Computed values

formula; space group; system; method; remark; ¹³⁹La Fermi contact hyperfine coupling [MHz]; anisotropic HF constant b of ¹³⁹La (defined by A∥ = a + 2b) [MHz]
hexagonal lanthanum oxide; P-3m1, #164; Cu_La center, charge +2, spin 1, about C1 symmetry, nucleus: La with 7 O at 2.33 to 2.77 Å, 2.75 Å from the atom with the most spin; HSE06 hybrid DFT; "a lower, rearranged state exists; the isotropic part lacks core polarization"; -11.2; 0.86
HfZrO4; Pc; La on Hf's site next to Si on Hf's site, polar orthorhombic phase, Hf and Zr in alternate (001) planes, charge 0, spin 1/2, about C1 symmetry, nucleus: La with 8 O at 2.32 to 2.91 Å, part of the defect, 4.56 Å from the atom with the most spin; HSE06 hybrid DFT; "a lower, rearranged state exists; the isotropic part lacks core polarization"; 28.5; 8.81
monoclinic HfO2; P21/c; La on Hf's site next to W on Hf's site, charge 0, spin 1/2, about C1 symmetry, nucleus: La with 7 O at 2.25 to 2.44 Å, part of the defect, 3.36 Å from the atom with the most spin; r2SCAN on HSE06 geometries; "hardly checked against measurements for such a metal; the isotropic part lacks core polarization"; 12.4; 1.23